[HSE06 on r²SCAN geometries] a-Ga-Zn-O (cation ratio Ga:Zn = 1:2), Ga atom (neighbours O at 1.82, 1.88 and 1.88 Å; nearest metal Zn at 2.74 Å; 1.73 Å from the defect) with the most spin in its sphere at an O vacancy holding one H (charge 0; as H on metal; the missing O was bonded to 1 Ga and 2 Zn; nearest metals Zn at 1.2 Å, Ga at 1.7 Å, Zn at 2.5 Å, Zn at 3.3 Å and Ga at 3.4 Å) (remark: a learned potential made the glass; it may ionize in a larger cell; this form is never the stable one in HSE06): net s spin on the atom (in its PAW sphere) = 0.099 electrons, net p spin on the atom (in its PAW sphere) = 0.098 electrons, net d spin on the atom (in its PAW sphere) = 0.006 electrons
[r²SCAN] low-density amorphous InGaZnO₄ (4.75 g/cm³), Zn atom (neighbours O at 1.85, 1.88 and 1.89 Å; nearest metal Zn at 2.73 Å; 2.55 Å from the defect) at an O vacancy with two H 3.0 Å away (charge +1; as H2; the missing O was bonded to 1 Ga and 2 Zn; the metals nearest to the vacant site are Ga at 1.8 Å, Zn at 2.6 Å, Zn at 2.8 Å, In at 3.1 Å and Ga at 3.7 Å) (remark: a learned potential made the glass; the structure isn't a minimum in HSE06; this form is never the stable one in HSE06): net s spin on the atom (in its PAW sphere) = 0.000 electrons, net p spin on the atom (in its PAW sphere) = 0.003 electrons, net d spin on the atom (in its PAW sphere) = 0.007 electrons